Relaxed structures from a DFT study of chd adsorbed on Rh(100)

They can include metastable forms and reference structures, such as a clean host or a free molecule. Learned potentials proposed many of the starting structures, and made any amorphous part.

A slab (C6H8Rh80), relaxed in rev-vdW-DF2 with the first 48 atoms held:
94
Lattice="10.7803 0 0 0 10.7803 0 0 0 25" pbc="T T F"
Rh 0 0 6
Rh 2.695 0 6
Rh 5.39 0 6
Rh 8.085 0 6
Rh 0 2.695 6
Rh 2.695 2.695 6
Rh 5.39 2.695 6
Rh 8.085 2.695 6
Rh 0 5.39 6
Rh 2.695 5.39 6
Rh 5.39 5.39 6
Rh 8.085 5.39 6
Rh 0 8.085 6
Rh 2.695 8.085 6
Rh 5.39 8.085 6
Rh 8.085 8.085 6
Rh 1.347 1.347 7.906
Rh 4.043 1.347 7.906
Rh 6.738 1.347 7.906
Rh 9.433 1.347 7.906
Rh 1.347 4.043 7.906
Rh 4.043 4.043 7.906
Rh 6.738 4.043 7.906
Rh 9.433 4.043 7.906
Rh 1.347 6.738 7.906
Rh 4.043 6.738 7.906
Rh 6.738 6.738 7.906
Rh 9.433 6.738 7.906
Rh 1.347 9.433 7.906
Rh 4.043 9.433 7.906
Rh 6.738 9.433 7.906
Rh 9.433 9.433 7.906
Rh 0 0 9.811
Rh 2.695 0 9.811
Rh 5.39 0 9.811
Rh 8.085 0 9.811
Rh 0 2.695 9.811
Rh 2.695 2.695 9.811
Rh 5.39 2.695 9.811
Rh 8.085 2.695 9.811
Rh 0 5.39 9.811
Rh 2.695 5.39 9.811
Rh 5.39 5.39 9.811
Rh 8.085 5.39 9.811
Rh 0 8.085 9.811
Rh 2.695 8.085 9.811
Rh 5.39 8.085 9.811
Rh 8.085 8.085 9.811
Rh 4.049 1.346 11.723
Rh 6.739 1.347 11.725
Rh 9.432 1.347 11.729
Rh 1.346 1.35 11.726
Rh 1.338 4.047 11.738
Rh 4.043 4.043 11.726
Rh 6.742 4.04 11.727
Rh 9.435 4.049 11.741
Rh 1.346 6.741 11.745
Rh 4.034 6.74 11.743
Rh 6.736 6.738 11.728
Rh 9.438 6.736 11.749
Rh 1.348 9.431 11.747
Rh 4.042 9.431 11.738
Rh 6.74 9.433 11.73
Rh 9.44 9.422 11.742
Rh 2.705 0.014 13.546
Rh 10.777 0.026 13.544
Rh 2.699 2.678 13.54
Rh 5.404 5.387 13.545
Rh 8.06 8.087 13.547
Rh 5.395 0 13.554
Rh 8.084 0.001 13.555
Rh 0.002 2.695 13.553
Rh 5.391 2.696 13.554
Rh 8.088 2.693 13.555
Rh 0.022 5.396 13.649
Rh 2.72 5.373 13.566
Rh 8.075 5.384 13.553
Rh 2.686 8.09 13.636
Rh 5.389 8.085 13.557
Rh 10.771 8.107 13.65
H 2.46 4.937 15.385
C 0.402 5.769 15.724
C 10.676 7.13 15.717
C 2.22 8.064 15.712
C 0.768 8.264 15.68
H 9.63 7.279 15.995
H 2.771 8.962 16.032
H 0.37 9.238 15.989
H 10.482 5.033 16.143
C 1.849 5.561 16.138
H 3.708 6.646 16.43
C 2.626 6.83 16.506
H 1.877 4.842 16.977
H 2.417 7.063 17.571

A slab (C6H8Rh80), relaxed in rev-vdW-DF2 with the first 48 atoms held:
94
Lattice="10.7803 0 0 0 10.7803 0 0 0 25" pbc="T T F"
Rh 0 0 6
Rh 2.695 0 6
Rh 5.39 0 6
Rh 8.085 0 6
Rh 0 2.695 6
Rh 2.695 2.695 6
Rh 5.39 2.695 6
Rh 8.085 2.695 6
Rh 0 5.39 6
Rh 2.695 5.39 6
Rh 5.39 5.39 6
Rh 8.085 5.39 6
Rh 0 8.085 6
Rh 2.695 8.085 6
Rh 5.39 8.085 6
Rh 8.085 8.085 6
Rh 1.347 1.347 7.906
Rh 4.043 1.347 7.906
Rh 6.738 1.347 7.906
Rh 9.433 1.347 7.906
Rh 1.347 4.043 7.906
Rh 4.043 4.043 7.906
Rh 6.738 4.043 7.906
Rh 9.433 4.043 7.906
Rh 1.347 6.738 7.906
Rh 4.043 6.738 7.906
Rh 6.738 6.738 7.906
Rh 9.433 6.738 7.906
Rh 1.347 9.433 7.906
Rh 4.043 9.433 7.906
Rh 6.738 9.433 7.906
Rh 9.433 9.433 7.906
Rh 0 0 9.811
Rh 2.695 0 9.811
Rh 5.39 0 9.811
Rh 8.085 0 9.811
Rh 0 2.695 9.811
Rh 2.695 2.695 9.811
Rh 5.39 2.695 9.811
Rh 8.085 2.695 9.811
Rh 0 5.39 9.811
Rh 2.695 5.39 9.811
Rh 5.39 5.39 9.811
Rh 8.085 5.39 9.811
Rh 0 8.085 9.811
Rh 2.695 8.085 9.811
Rh 5.39 8.085 9.811
Rh 8.085 8.085 9.811
Rh 1.351 1.346 11.721
Rh 4.039 1.349 11.723
Rh 6.734 1.349 11.724
Rh 9.431 1.345 11.726
Rh 1.341 4.048 11.73
Rh 4.046 4.045 11.731
Rh 9.432 4.04 11.732
Rh 6.749 4.059 11.744
Rh 1.339 6.738 11.734
Rh 4.046 6.738 11.733
Rh 1.335 9.425 11.733
Rh 4.038 9.435 11.724
Rh 6.745 9.42 11.739
Rh 9.429 9.431 11.737
Rh 6.75 6.739 11.757
Rh 9.437 6.737 11.752
Rh 0.003 0.017 13.548
Rh 5.384 0.007 13.548
Rh 8.08 0.01 13.542
Rh 0.003 2.677 13.547
Rh 8.084 2.68 13.542
Rh 5.364 8.104 13.545
Rh 2.694 0.002 13.554
Rh 2.696 2.695 13.554
Rh 5.389 2.687 13.55
Rh 0.039 5.353 13.576
Rh 2.692 5.391 13.55
Rh 5.371 5.384 13.566
Rh 0.039 8.115 13.59
Rh 2.697 8.085 13.55
Rh 8.063 5.346 13.678
Rh 8.03 8.121 13.689
C 9.252 7.489 15.425
C 9.226 6.025 15.472
H 5.933 5.91 15.624
H 10.248 7.979 15.589
H 10.189 5.506 15.669
C 8.018 5.326 15.8
C 8.079 8.229 15.803
H 8.133 4.286 16.125
H 8.238 9.279 16.075
C 6.799 6.046 16.333
H 6.037 8.082 16.47
C 6.993 7.547 16.601
H 6.46 5.541 17.253
H 7.269 7.678 17.666

A slab (C6H8Rh80), relaxed in rev-vdW-DF2 with the first 48 atoms held:
94
Lattice="10.7803 0 0 0 10.7803 0 0 0 25" pbc="T T F"
Rh 0 0 6
Rh 2.695 0 6
Rh 5.39 0 6
Rh 8.085 0 6
Rh 0 2.695 6
Rh 2.695 2.695 6
Rh 5.39 2.695 6
Rh 8.085 2.695 6
Rh 0 5.39 6
Rh 2.695 5.39 6
Rh 5.39 5.39 6
Rh 8.085 5.39 6
Rh 0 8.085 6
Rh 2.695 8.085 6
Rh 5.39 8.085 6
Rh 8.085 8.085 6
Rh 1.347 1.347 7.906
Rh 4.043 1.347 7.906
Rh 6.738 1.347 7.906
Rh 9.433 1.347 7.906
Rh 1.347 4.043 7.906
Rh 4.043 4.043 7.906
Rh 6.738 4.043 7.906
Rh 9.433 4.043 7.906
Rh 1.347 6.738 7.906
Rh 4.043 6.738 7.906
Rh 6.738 6.738 7.906
Rh 9.433 6.738 7.906
Rh 1.347 9.433 7.906
Rh 4.043 9.433 7.906
Rh 6.738 9.433 7.906
Rh 9.433 9.433 7.906
Rh 0 0 9.811
Rh 2.695 0 9.811
Rh 5.39 0 9.811
Rh 8.085 0 9.811
Rh 0 2.695 9.811
Rh 2.695 2.695 9.811
Rh 5.39 2.695 9.811
Rh 8.085 2.695 9.811
Rh 0 5.39 9.811
Rh 2.695 5.39 9.811
Rh 5.39 5.39 9.811
Rh 8.085 5.39 9.811
Rh 0 8.085 9.811
Rh 2.695 8.085 9.811
Rh 5.39 8.085 9.811
Rh 8.085 8.085 9.811
Rh 1.349 1.344 11.721
Rh 4.05 1.361 11.733
Rh 6.738 1.356 11.733
Rh 9.428 1.354 11.73
Rh 1.351 4.045 11.726
Rh 4.044 4.046 11.737
Rh 9.436 4.043 11.732
Rh 1.347 6.741 11.724
Rh 4.055 6.73 11.739
Rh 9.417 6.727 11.744
Rh 1.346 9.436 11.723
Rh 4.04 9.438 11.724
Rh 6.737 9.43 11.733
Rh 9.43 9.429 11.731
Rh 6.738 4.038 11.752
Rh 6.736 6.725 11.757
Rh 0.018 2.692 13.547
Rh 2.678 2.692 13.548
Rh 0.015 5.392 13.542
Rh 2.684 5.395 13.542
Rh 2.688 8.091 13.548
Rh 5.372 8.111 13.545
Rh 2.693 0.001 13.554
Rh 8.084 0.003 13.55
Rh 5.36 2.656 13.59
Rh 8.122 2.657 13.576
Rh 0.008 8.087 13.55
Rh 8.091 8.104 13.566
Rh 0 10.779 13.554
Rh 5.39 10.779 13.55
Rh 5.354 5.445 13.689
Rh 8.13 5.412 13.678
C 5.986 4.221 15.422
C 7.45 4.25 15.471
H 5.497 3.224 15.587
H 7.55 7.539 15.616
H 7.97 3.287 15.67
C 5.244 5.392 15.802
C 8.147 5.459 15.8
H 4.194 5.232 16.074
H 9.186 5.345 16.127
C 7.424 6.677 16.33
H 5.386 7.43 16.484
C 5.926 6.476 16.605
H 7.931 7.023 17.247
H 5.801 6.19 17.669

A slab (C6H8Rh80), relaxed in rev-vdW-DF2 with the first 48 atoms held:
94
Lattice="10.7803 0 0 0 10.7803 0 0 0 25" pbc="T T F"
Rh 0 0 6
Rh 2.695 0 6
Rh 5.39 0 6
Rh 8.085 0 6
Rh 0 2.695 6
Rh 2.695 2.695 6
Rh 5.39 2.695 6
Rh 8.085 2.695 6
Rh 0 5.39 6
Rh 2.695 5.39 6
Rh 5.39 5.39 6
Rh 8.085 5.39 6
Rh 0 8.085 6
Rh 2.695 8.085 6
Rh 5.39 8.085 6
Rh 8.085 8.085 6
Rh 1.347 1.347 7.906
Rh 4.043 1.347 7.906
Rh 6.738 1.347 7.906
Rh 9.433 1.347 7.906
Rh 1.347 4.043 7.906
Rh 4.043 4.043 7.906
Rh 6.738 4.043 7.906
Rh 9.433 4.043 7.906
Rh 1.347 6.738 7.906
Rh 4.043 6.738 7.906
Rh 6.738 6.738 7.906
Rh 9.433 6.738 7.906
Rh 1.347 9.433 7.906
Rh 4.043 9.433 7.906
Rh 6.738 9.433 7.906
Rh 9.433 9.433 7.906
Rh 0 0 9.811
Rh 2.695 0 9.811
Rh 5.39 0 9.811
Rh 8.085 0 9.811
Rh 0 2.695 9.811
Rh 2.695 2.695 9.811
Rh 5.39 2.695 9.811
Rh 8.085 2.695 9.811
Rh 0 5.39 9.811
Rh 2.695 5.39 9.811
Rh 5.39 5.39 9.811
Rh 8.085 5.39 9.811
Rh 0 8.085 9.811
Rh 2.695 8.085 9.811
Rh 5.39 8.085 9.811
Rh 8.085 8.085 9.811
Rh 1.349 1.35 11.726
Rh 4.044 1.346 11.729
Rh 6.736 1.347 11.725
Rh 9.427 1.346 11.723
Rh 1.357 4.047 11.738
Rh 4.041 4.048 11.741
Rh 6.733 4.04 11.726
Rh 9.433 4.043 11.726
Rh 1.349 6.741 11.745
Rh 4.038 6.736 11.749
Rh 6.74 6.738 11.728
Rh 9.441 6.739 11.743
Rh 1.347 9.431 11.747
Rh 4.035 9.422 11.742
Rh 6.736 9.433 11.73
Rh 9.433 9.431 11.738
Rh 2.699 0.026 13.545
Rh 10.771 0.013 13.546
Rh 10.776 2.678 13.54
Rh 8.071 5.387 13.545
Rh 5.415 8.087 13.547
Rh 5.391 0.001 13.555
Rh 8.081 0 13.554
Rh 2.693 2.695 13.553
Rh 5.387 2.693 13.555
Rh 8.084 2.695 13.554
Rh 2.673 5.395 13.649
Rh 5.401 5.384 13.553
Rh 10.755 5.373 13.566
Rh 0.009 8.089 13.636
Rh 2.704 8.106 13.65
Rh 8.086 8.085 13.557
H 0.231 4.927 15.382
C 2.289 5.758 15.724
C 2.797 7.119 15.716
C 0.474 8.056 15.712
C 1.926 8.254 15.68
H 3.844 7.267 15.993
H 10.705 8.954 16.033
H 2.325 9.227 15.991
H 2.988 5.021 16.143
C 0.842 5.552 16.136
H 9.764 6.639 16.425
C 0.066 6.821 16.504
H 0.812 4.833 16.974
H 0.273 7.053 17.569

A slab (C6H8Rh80), relaxed in rev-vdW-DF2 with the first 48 atoms held:
94
Lattice="10.7803 0 0 0 10.7803 0 0 0 25" pbc="T T F"
Rh 0 0 6
Rh 2.695 0 6
Rh 5.39 0 6
Rh 8.085 0 6
Rh 0 2.695 6
Rh 2.695 2.695 6
Rh 5.39 2.695 6
Rh 8.085 2.695 6
Rh 0 5.39 6
Rh 2.695 5.39 6
Rh 5.39 5.39 6
Rh 8.085 5.39 6
Rh 0 8.085 6
Rh 2.695 8.085 6
Rh 5.39 8.085 6
Rh 8.085 8.085 6
Rh 1.347 1.347 7.906
Rh 4.043 1.347 7.906
Rh 6.738 1.347 7.906
Rh 9.433 1.347 7.906
Rh 1.347 4.043 7.906
Rh 4.043 4.043 7.906
Rh 6.738 4.043 7.906
Rh 9.433 4.043 7.906
Rh 1.347 6.738 7.906
Rh 4.043 6.738 7.906
Rh 6.738 6.738 7.906
Rh 9.433 6.738 7.906
Rh 1.347 9.433 7.906
Rh 4.043 9.433 7.906
Rh 6.738 9.433 7.906
Rh 9.433 9.433 7.906
Rh 0 0 9.811
Rh 2.695 0 9.811
Rh 5.39 0 9.811
Rh 8.085 0 9.811
Rh 0 2.695 9.811
Rh 2.695 2.695 9.811
Rh 5.39 2.695 9.811
Rh 8.085 2.695 9.811
Rh 0 5.39 9.811
Rh 2.695 5.39 9.811
Rh 5.39 5.39 9.811
Rh 8.085 5.39 9.811
Rh 0 8.085 9.811
Rh 2.695 8.085 9.811
Rh 5.39 8.085 9.811
Rh 8.085 8.085 9.811
Rh 4.044 1.346 11.74
Rh 6.742 1.349 11.731
Rh 9.434 1.344 11.74
Rh 1.343 1.352 11.733
Rh 1.345 4.042 11.729
Rh 4.046 4.042 11.729
Rh 6.74 4.043 11.728
Rh 9.43 4.043 11.728
Rh 1.343 6.733 11.733
Rh 4.044 6.738 11.741
Rh 6.742 6.737 11.732
Rh 9.434 6.741 11.74
Rh 1.349 9.433 11.726
Rh 6.736 9.433 11.735
Rh 9.432 9.432 11.74
Rh 4.04 9.433 11.757
Rh 2.699 2.706 13.547
Rh 2.698 5.375 13.547
Rh 2.687 0.025 13.602
Rh 5.402 0.006 13.559
Rh 8.077 0.002 13.556
Rh 5.394 2.696 13.554
Rh 8.087 2.694 13.556
Rh 10.772 2.705 13.552
Rh 5.392 5.389 13.555
Rh 8.087 5.391 13.556
Rh 10.773 5.379 13.552
Rh 0.024 8.101 13.609
Rh 2.678 8.058 13.593
Rh 5.405 8.08 13.561
Rh 8.079 8.084 13.557
Rh 0.027 10.764 13.605
C 2.085 0.076 15.641
C 2.098 8.029 15.644
C 0.798 8.707 15.575
C 0.782 10.173 15.561
H 1.979 1.15 15.859
H 2.002 6.96 15.881
H 4.217 8.411 15.91
H 10.716 8.209 16.05
H 10.699 10.654 16.053
C 3.255 8.687 16.39
H 4.12 10.694 16.359
C 3.143 10.212 16.524
H 3.303 8.224 17.393
H 2.859 10.46 17.567
